Calculated properties

The reaction RuCpEt(CO)2 → C9H9O2Ru* + H* (by C-H scission; RuCpEt(CO)2 = dicarbonyl(cyclopentadienyl)(ethyl)ruthenium) at a full inhibitor layer of (dimethylamino)trimethylsilane (bound by SiMe3(NMe2) → SiC5H14N* + ½ H2; 1.9 per nm²) on bare Ru(0001) surface (1.57 nm² supercell, gas pressure 10 Pa) was studied in transition-state theory on optB88-vdW//r2SCAN+rVV10 (remark: not checked against measurements; an unconfirmed saddle; the inhibitors move aside, over an unknown barrier; with estimated vibrations), where its common logarithm of the forward reaction rate coefficient (per second, from the adsorbed state) at 250 °C equals 3.3.
Within r2SCAN+rVV10//rev-vdW-DF2, F atom transfer from adsorbed SiClF to the Si-terminated NbSi2(10-12) surface, leaving SiCl* (remark: not checked against measurements) is found to have a ΔrE for separately adsorbed species of -0.47 eV.
One impact of a neutral 25 eV Ar atom on Si(100)-2×1 fully covered by Br-Si-Si-Br dimers (incident along the normal, aimed at a point 0.1 Å from the highest atom, which is Br, on a line that passes 0.10 Å from Br 2.1 Å above the top and 0.70 Å from Si at the top, slab at 0 K, depths below the host's highest atom, negative above it) was studied in r2SCAN molecular dynamics (remark: one trajectory, not a mean), where its nearest-neighbor distance dNN of the projectile at 48.8 fs equals 3.45 angstrom.
S at the coincidence interface of Cu(111) with N-terminated wurtzite AlN(000-1) (one solute atom per 0.72 nm², matched at 13:9 surface cells, rotated by 13.9°, AlN strained by -2.2% and -2.2%) was studied in DFT (PBEsol) (remark: the same calculation in r2SCAN missed its lab check; an idealized interface, with no sites tried inside the AlN; the fracture surfaces are metastable; the conductor would break within itself first; includes a transfer of charge that parted faces wouldn't have), where its Rice-Wang change in work of separation per solute atom, solute on the AlN fracture surface (negative if embrittling) equals -3.09 eV.
Within DFT (r2SCAN), a Si dangling bond (backed by two Si and one O) with added SH near the interface of HfO2/SiO2 on Si(001) (0.6 Å into the Si from interface 1, the upper (001) face of Si against SiO2) (remark: one site in one model; shallow levels aren't counted; a lower structure may be missing) is found to have a thermodynamically stable charge state across the entire band gap of Si of 0.00 e.
the appearance of Cl⁺ from gaseous SiCl2(NH2) under electron impact (co-products: SiCl(NH2) + 2 e⁻) was studied in ωB97M-V//ωB97X-D3(BJ) (remark: not checked against measurements), where its thermochemical threshold Eth(0 K) equals 15.57 eV.
gaseous TaBr2⁻ (triplet, anion of: tantalum dibromide) was studied in B2GP-PLYP-D3(BJ)//ωB97X-D3(BJ) (remark: the singlet is spin-contaminated, so the true gap is probably about twice this; a ground state's spin is unsure), where its singlet energy relative to the triplet (without ZPE) equals 0.21 eV.
Within r2SCAN on r2SCAN+rVV10 geometries, one Kr atom in amorphous-phase Si2N2O (remark: not checked against measurements; a learned potential made the glass; in some cells counted from a lower form of the glass) is found to have an incorporation energy at the lowest-energy site (relative to the isolated gas species, negative if bound, median of 5 supercells) of 0.98 eV.
Within harmonic transition-state theory on RPBE//rev-vdW-DF2, the decomposition of surface-bound MoOCl4 to surface-bound MoOCl3 and Cl on Mo(321) with 10.8 coadsorbed H atoms per nm² (A = 1.11 nm²) (remark: it may split as it lands; may be too fast, as any rise to the separated fragments isn't counted) is found to have a 200 °C forward rate constant, log10(k/s⁻¹) of 13.0, a 300 °C forward rate constant, log10(k/s⁻¹) of 13.1 and a 400 °C forward rate constant, log10(k/s⁻¹) of 13.1.
dissociative electron ionisation of an isolated N2H molecule into NH⁺, atomic nitrogen and 2 outgoing electrons (parent molecule: diazenyl radical) was studied in PBE0-D3(BJ)//ωB97X-D3(BJ) (remark: not checked against measurements; a ground state's spin is unsure; the neutral has a lower form), where its thermochemical threshold Eth(0 K) equals 19.74 eV.
Within DFT (r2SCAN), Mg on the Si site in low quartz (silica) (total magnetic moment 0 μB for q = 0 and 1 μB for q = -1) (remark: it has rearranged away from the named sites; the spin is unsure) is found to have a ΔQ in the one-dimensional configuration coordinate diagram (0/-1) of 13.54 amu^½ Å and a ΔR_max between charge states 0 and -1 of 1.49 angstrom.
A Mo substitutional in diamond (carbon) (q = -1, S = 1/2, n_def = 1 × 10²⁰ cm⁻³, T = 300 K, RTA solution, no scattering by free electrons or holes) was studied in r2SCAN + T-matrix and Boltzmann transport (remark: this method missed its lab check on dopants that give free carriers; leaves out scattering by the defect's spin or reorientation; rough, as its electronic state depends on the k-points; the force constants are rough), where its ν at 50% cumulative κL equals 11 THz and its MFP below which phonons contribute 50% of the lattice thermal conductivity equals 150 nm.
The reaction Si-H + NH3 → Si-NH2 + H2 of one molecule with one Si-H bond in hydrogenated amorphous silicon carbonitride (SiCN:H) with 39% H (modelled as Si36N22C28H54) (at one 1.49 Å bond picked as typical, with the attacked Si bonded to 2 H and 2 C, and the leaving H to 1 Si) was studied in r2SCAN on r2SCAN+rVV10 geometries (remark: barely checked against measurements; the glass is a bond-switching model; probably about 0.2 eV too low, to judge by coupled cluster on molecules; includes a lasting rearrangement of the glass), where its barrier height ΔE‡ relative to the infinitely separated molecule and glass equals 2.00 eV.
Within HSE06 on r2SCAN geometries, an O atom (bonded to 3 In; 3.15 Å from the defect) at an O vacancy holding one H (charge +1; as H on metal; the missing O was bonded to 3 In and 1 Zn; nearest metals Zn at 2.1 Å, In at 2.1 Å, In at 2.6 Å, In at 2.8 Å and Ga at 3.0 Å) in InGaZnO4 with an amorphous structure (remark: such values missed their lab check; a learned potential made the glass; the structure isn't a minimum in HSE06) is found to have a ¹⁷O quadrupole coupling constant (C_Q) of 6.00 MHz.
Within PBEsol on r2SCAN+rVV10 geometries, an unsupported (001) nanosheet comprising 6 cationic layers of orthorhombic Pca21-ZrO2 (polar axis c, each side gains 3 H2O for every 27 Å² cell, face names follow the film's polarization when cut) (remark: not checked against measurements) is found to have a bulk energy difference ΔE, parent phase minus monoclinic (P21/c) phase of 52.3 meV per cation.
Within ωB97M-V//ωB97X-D3(BJ), gaseous TaCl5(NHMe2) (name: pentachloro(dimethylamine)tantalum) is found to have a Ta 5d character of the excess-electron orbital in the relaxed anion of 70 %, a Cl 3p character of the excess-electron orbital in the relaxed anion of 23 %, a residual weight of the relaxed anion's extra-electron orbital after projecting out the occupied free-atom shells of 7 % and a r_rms (added-electron orbital, anion at its optimized geometry) of 1.7 angstrom.
Within rev-vdW-DF2//r2SCAN+rVV10, a neutral In atom on Al's site in H-covered AlN(0001) (H on three top atoms in four, 1.00 nm² cell) (remark: r2SCAN+rVV10 missed its lab check; includes a rearrangement of the surface) is found to have a segregation energy from the fifth atomic layer to the top atomic layer (a covered site) (negative if favourable) of -1.19 eV, a segregation energy from the fifth atomic layer to the top atomic layer (a threefold site) (negative if favourable) of -0.62 eV and a segregation energy from the fifth atomic layer to the third atomic layer (negative if favourable) of 0.02 eV.
HfBr4 adsorbed on hydroxylated α-Al2O3(0001), with 15.3 bridging OH per nm² (coverage 0.73 per nm², intact) was studied in ωB97M-V//r2SCAN+rVV10 (remark: not checked against measurements), where its adsorbate binding energy Eb (more negative = stronger binding) equals -2.97 eV.
the gas-phase reaction MoOCl4 + Si(CH3)(OSiH3)3 → MoO(CH3)Cl3 + SiCl(OSiH3)3 (second reactant: a molecular model of a methyl; surface modeled: a low-k organosilicate) was studied in ωB97X-D3(BJ), where its ΔS‡(298 K, 1 bar) relative to separated reactants on the singlet surface equals -209.7 J/(mol K) and its ΔE_ZPE (singlet TS minus separated reactants) equals 5.4 kJ mol⁻¹.
The (110) APB in gallium antimonide (#216) (10×10²⁰ h⁺/cm³ in the valence band) was studied in HSE06 on r2SCAN geometries (remark: not checked against measurements; the cell has little or no gap), where its fault energy per unit area equals 181 mJ/m².
V_O near the a-SiO2/a-InGaZnO4 interface, model 2 (1.8 Å into the amorphous SiO2 from interface 2, total charge 0, reaction: the O vacancy + H2 → 2 H on its cations) was studied in r2SCAN + harmonic transition-state theory (remark: one path at one site in one model; only H's modes are counted; no tunnelling; not checked against measurements), where its kf,H/kf,D at 125 °C equals 2.3, its kf,H/kf,D at 400 °C equals 2.1, its reverse-rate isotope ratio, H over D, at T = 125 °C equals 2.4 and its reverse-rate isotope ratio, H over D, at T = 400 °C equals 1.8.
Within hybrid DFT (HSE06), Mo on S's site beside a vacancy of S in the same plane in free-standing monolayer 2H-MoS2 is found to have a stable charge state at midgap Fermi level of 0.00 e, a highest accessible stable charge state q of 1 e and a most negative thermodynamically stable charge of -1 e.
Within ωB97M-V//ωB97X-D3(BJ), the gas-phase dissociative ionization e⁻ + BMe2(NMe2) → BMe(NMe2) + CH3⁺ + 2 e⁻ (remark: not checked against measurements) is found to have a thermochemical threshold Eth(0 K) of 14.15 eV.
Within LAK on r2SCAN geometries, an In atom (bonded to 6 O; 3.54 Å from the defect) at interstitial H (charge +1; as a hydroxyl; nearest metals In at 2.6 Å, In at 2.7 Å, In at 2.9 Å, In at 3.0 Å and In at 3.2 Å) in a-InZnO (In:Zn = 5:1) (remark: such values missed their lab check, which had only other elements; a learned potential made the glass) is found to have an indium-115 quadrupolar coupling C_Q of 225 MHz.